crystal	symmetry	theory	density ρ [g/cm3]	energy relative to competing phases [meV/atom]	cohesive energy of the solid [eV per atom]	N(E_F) [per eV per atom]
Be5Ca4Cu3	P-6m2	r2SCAN	3.33	234	3.12	0.53